Computed values

Within r2SCAN, Cd3In [Pm-3m] is found to have a total magnetic moment per atom of 0.0 μB per atom.
Within r2SCAN, HfMnSi [P-62m] is found to have a total magnetic moment per atom of 0.9 μB per atom.
FeCuAl2 [Fm-3m] was studied in r2SCAN, where its total magnetic moment per atom equals 0.0 μB per atom.
Within r2SCAN, V2Tc3Mn [P-3m1] is found to have a total magnetic moment per atom of 0.4 μB per atom.
Within r2SCAN, SrHgIn3 [I4mm] is found to have a total magnetic moment per atom of 0.0 μB per atom.
Within r²SCAN+rVV10, NaCuSc2S4 [Cmcm] is found to have a total magnetic moment per atom of 0.0 μB per atom.
Pd3Tl2S2 [R-3m] was studied in r2SCAN, where its total magnetic moment per atom equals 0.0 μB per atom.
orthorhombic calcium metagermanate perovskite was studied in r2SCAN, where its total magnetic moment per atom equals 0.0 μB per atom.
Within PBE, BaIr4P12 [Im-3] is found to have a total magnetic moment per atom of 0.0 μB per atom.
CsFeTiO4 [Ima2] was studied in r²SCAN+U, where its total magnetic moment per atom equals 0.0 μB per atom.
(PCl3)(POBr3) [P-1] was studied in r²SCAN+D4, where its total magnetic moment per atom equals 0.0 μB per atom.
ZrMoB2 [Pmc2_1] was studied in r2SCAN, where its total magnetic moment per atom equals 0.0 μB per atom.
Within r²SCAN+rVV10, Cs2CeI4Cl2 [I4/mmm] is found to have a total magnetic moment per atom of 0.0 μB per atom.
Within r2SCAN, hexagonal Li3Sb [P63/mmc] is found to have a total magnetic moment per atom of 0.0 μB per atom.
Within PBEsol, Ba4CaTl2Sb [I4/mcm] is found to have a total magnetic moment per atom of 0.0 μB per atom.
Within r2SCAN, TlTcCl4 [C2/m] is found to have a total magnetic moment per atom of 0.0 μB per atom.
SnBrCl [Amm2] was studied in optB86b-vdW, where its total magnetic moment per atom equals 0.0 μB per atom.
Within r2SCAN, Sc2InGa [Cmcm] (remark: the magnetic order is undecided) is found to have a total magnetic moment per atom of 0.2 μB per atom.
Li3Cu2Ag4Al3 [I4/mmm] was studied in r2SCAN, where its total magnetic moment per atom equals 0.0 μB per atom.
Ca2Ni3S2 [R-3m] was studied in r2SCAN, where its total magnetic moment per atom equals 0.0 μB per atom.
Within r2SCAN, VMo3 [Fm-3m] is found to have a total magnetic moment per atom of 0.0 μB per atom.
Within r2SCAN, MnHg2Tl2 [C2/m] is found to have a total magnetic moment per atom of 0.0 μB per atom.
Cs2AgGaF6 [R-3m] was studied in r2SCAN, where its total magnetic moment per atom equals 0.0 μB per atom.
Within r²SCAN+U, LiMnVO5 [P-6] is found to have a total magnetic moment per atom of 0.0 μB per atom.